First-principles data

Crystal; Symmetry; Functional; Shear modulus [GPa]; Young's modulus of elasticity [GPa]; experimental value
LiMnPo₂; Pnnm; DFT-r2SCAN; 17; 43; -
rock-salt ScP; Fm-3m; r²SCAN+rVV10; 71; 174; -
D019 Mn3Ga; P63/mmc; DFT-r2SCAN; 62; 149; -
Sr₂Al₆O₁₁; Pnnm; DFT-r2SCAN; 71; 178; -
cubic BN; -; DFT-PBEsol; 388; 872; shear modulus = 409 GPa (cubic, isotropic average), Young's modulus = 909 GPa (cubic (c-BN))
CuNiF₈; C2/c; DFT-r2SCAN; 20; 52; -
LiY2CoC2; P42/mnm; DFT-r2SCAN; 41; 107; -
KW₄O₁₂; Im3̄m; DFT-r2SCAN; 143.1; 360; -
CaLa₃NiPd₁₁; Fmm2; DFT-r2SCAN; 42; 113; -
Hg2CdSeS2; Cmc21; r²SCAN+rVV10; 14; 38; -
Be₃WN₄; Pmn2₁; DFT-r2SCAN; 116; 290; -
SiO2; I4/m; DFT-r2SCAN; 105; 267; "SiO2 (amorphous, fused quartz): shear modulus = 31 GPa (293 K); SiO2 (amorphous, silica glass): Young's modulus = 69 GPa (fibre)"
MnOs2O6; Pbcn; r²SCAN+U; 84; 214; -
NiTeO₄; P4̄2₁m; r²SCAN+U; 87; 225; -
CaTi₂O₄; I4₁/a; r²SCAN+U; 36; 99; -
rock-salt SrO; -; DFT-r2SCAN; 59.9; 148; shear modulus = 58.7 GPa, Young's modulus = 143 GPa (cubic, 293 K, polycrystal average from single-crystal data)
SrCa₃Pb₂Sn₂Po₆Te₂; Fmmm; DFT-r2SCAN; 22; 56; -
Cs4Cu4MgCoAlF24; P2/m; r²SCAN+U; 23; 58; -
ThSi; Cmcm; DFT-r2SCAN; 31; 84; -
YBeVO₄; P2₁/m; DFT-r2SCAN; 77; 201; -
Ag₂PbCdO₄; C2/m; DFT-r2SCAN; 21; 59; -
CrReO₄; C2/m; r²SCAN+U; 120; 309; -
MnZrO₃; Ibca; r²SCAN+U; 64; 170; -
BiFeO4; I41md; DFT-r2SCAN; 72; 188; -